Computed values

We ran RPBE on P at the Σ5 (210)[001] symmetric tilt grain boundary in bcc W (one solute atom per 0.90 nm²) (remark: the same calculation in r2SCAN missed its lab check; may depend strongly on the coverage) and found that its segregation energy from a substitutional site in bulk W (negative if bound) (most stable site) is -3.17 eV.